Calculated properties

Q: What does RPBE on rescaled r2SCAN geometries give for an additional C atom in a-W<sub>64</sub>B<sub>20</sub>N<sub>16</sub> (mean over cells, without zero-point energy) (remark: not checked against measurements; a cell of the glass isn't fully settled; the settled glass's own saddles weren't calculated, which makes the barrier unsure; an unconverged hop may be higher; for H in metallic glasses such barriers are mostly above the measured ones; a learned potential made the glass)?
A: The activation energy of permeation per atom, from diamond is 2.21 eV.

Task: estimate the r2SCAN result for an extra He atom in amorphous Ti42Si8N50 (in one cell, at the highest saddle of the easiest endless path, with nearby atoms Ti 1.96, N 2.17, N 2.25 Å away, without zero-point energy) (remark: not checked against measurements; a cell of the glass isn't fully settled; the settled glass's own saddles weren't calculated, which makes the barrier unsure; for H in metallic glasses such barriers are mostly above the measured ones; a learned potential made the glass).
Answer: E<sub>a</sub>,perm per atom (He gas reference) 1.88 eV

Task: estimate the r2SCAN result for an extra B atom in amorphous Ti60Ni40 (in one cell, at the highest saddle of the easiest endless path, with nearby atoms Ni 1.88, Ni 1.93, Ti 2.17, Ti 2.23, Ti 2.25, Ti 2.41 Å away, without zero-point energy) (remark: not checked against measurements; the chain of hops may not join up in DFT; a learned potential made the glass).
Answer: permeation activation energy per atom, from α-rhombohedral B 0.35 eV

Task: estimate the RPBE on rescaled r2SCAN geometries result for an additional Cl atom in a-Ti<sub>42</sub>C<sub>17</sub>N<sub>41</sub> (mean over cells, without zero-point energy) (remark: not checked against measurements; the glass itself settled at a saddle, which makes this unsure; an unconverged hop may be higher; leaves out a cell with no converged saddle; for H in metallic glasses such barriers are mostly above the measured ones; a learned potential made the glass).
Answer: activation energy of permeability (per atom, from Cl<sub>2</sub> gas) 3.21 eV

Task: estimate the r2SCAN result for an extra Cl atom in amorphous W4N (in one cell, at the highest saddle of the easiest endless path, with nearby atoms W 2.33, W 2.39, W 2.47, W 2.52, N 2.60, W 2.71, W 2.97 Å away, without zero-point energy) (remark: not checked against measurements; an unconverged hop may be higher; for H in metallic glasses such barriers are mostly above the measured ones; a learned potential made the glass).
Answer: activation energy of permeability (per atom, from Cl<sub>2</sub> gas) 4.24 eV

Task: estimate the RPBE on rescaled r2SCAN geometries result for an additional He atom in a-WSi<sub>2</sub> (in one cell, at the highest saddle of the easiest endless path, with nearby atoms W 1.81, Si 2.23, W 2.38 Å away, without zero-point energy) (remark: not checked against measurements; for H in metallic glasses such barriers are mostly above the measured ones; a learned potential made the glass).
Answer: E<sub>a</sub>,perm per atom (He gas reference) 3.55 eV

Task: estimate the PBEsol on rescaled r2SCAN geometries result for an additional Cl atom in a-Ru<sub>80</sub>P<sub>20</sub> (in one cell, at the highest saddle of the easiest endless path, with nearby atoms Ru 2.25, Ru 2.27, Ru 2.29, Ru 2.37 Å away, without zero-point energy) (remark: not checked against measurements; for H in metallic glasses such barriers are mostly above the measured ones; a learned potential made the glass).
Answer: activation energy of permeability (per atom, from Cl<sub>2</sub> gas) 3.38 eV

Task: estimate the RPBE on rescaled r2SCAN geometries result for an additional S atom in a-TaN (in one cell, at the highest saddle of the easiest endless path, with nearby atoms N 1.61, Ta 2.33, Ta 2.34, Ta 2.80 Å away, without zero-point energy) (remark: not checked against measurements; the glass itself settled at a saddle, which makes this unsure; one hop may have a higher saddle; for H in metallic glasses such barriers are mostly above the measured ones; a learned potential made the glass).
Answer: per-atom permeation barrier with respect to gaseous triplet S<sub>2</sub> 3.47 eV

Task: estimate the RPBE on rescaled r2SCAN geometries result for an additional C atom in a-Ta<sub>50</sub>C<sub>25</sub>N<sub>25</sub> (in one cell, at the highest saddle of the easiest endless path, with nearby atoms C 1.48, Ta 2.05, Ta 2.08, Ta 2.15 Å away, without zero-point energy) (remark: not checked against measurements; one hop may have a higher saddle; exchange with the host's own atoms wasn't searched, and may be easier; for H in metallic glasses such barriers are mostly above the measured ones; a learned potential made the glass).
Answer: activation energy of permeation per atom, from diamond 2.66 eV and E<sub>a</sub> for diffusion 3.03 eV

Q: What does PBEsol on rescaled r2SCAN geometries give for an additional F atom in a-Ir<sub>45</sub>Ta<sub>55</sub> (in one cell, at the highest saddle of the easiest endless path, with nearby atoms Ta 2.04, Ta 2.09, Ta 2.26 Å away, without zero-point energy) (remark: not checked against measurements; for H in metallic glasses such barriers are mostly above the measured ones; a learned potential made the glass)?
A: The activation energy of permeability (per atom, from F<sub>2</sub> gas) is -0.14 eV and the E<sub>a</sub> for diffusion is 2.61 eV.

Task: estimate the PBEsol on rescaled r2SCAN geometries result for an additional F atom in a-W<sub>64</sub>B<sub>20</sub>N<sub>16</sub> (in one cell, at the highest saddle of the easiest endless path, with nearby atoms B 1.95, W 2.01, W 2.10 Å away, without zero-point energy) (remark: not checked against measurements; one hop may have a higher saddle; for H in metallic glasses such barriers are mostly above the measured ones; a learned potential made the glass).
Answer: activation energy of permeability (per atom, from F<sub>2</sub> gas) 0.63 eV

Task: estimate the RPBE on rescaled r2SCAN geometries result for an additional Cl atom in a-W<sub>2</sub>N (in one cell, at the highest saddle of the easiest endless path, with nearby atoms W 2.38, W 2.39, W 2.46, N 2.54, N 2.58, N 2.63, W 2.84, W 2.89, W 2.97 Å away, without zero-point energy) (remark: not checked against measurements; a cell of the glass isn't fully settled; the settled glass's own saddles weren't calculated, which makes the barrier unsure; an unconverged hop may be higher; for H in metallic glasses such barriers are mostly above the measured ones; a learned potential made the glass).
Answer: activation energy of permeability (per atom, from Cl<sub>2</sub> gas) 4.21 eV

Q: What does r2SCAN give for an extra Br atom in amorphous WSi2 (mean over cells, without zero-point energy) (remark: not checked against measurements; leaves out a cell with no converged saddle; for H in metallic glasses such barriers are mostly above the measured ones; a learned potential made the glass)?
A: The activation energy of permeability (per atom, from Br<sub>2</sub> gas) is 5.03 eV.

Q: What does r2SCAN give for an extra O atom in amorphous Ti38B25N37 (in one cell, at the highest saddle of the easiest endless path, with nearby atoms B 1.49, B 1.69, B 1.73, Ti 2.04, Ti 2.61 Å away, without zero-point energy) (remark: not checked against measurements; for H in metallic glasses such barriers are mostly above the measured ones; a learned potential made the glass)?
A: The per-atom permeation barrier with respect to gaseous triplet O<sub>2</sub> is -1.03 eV.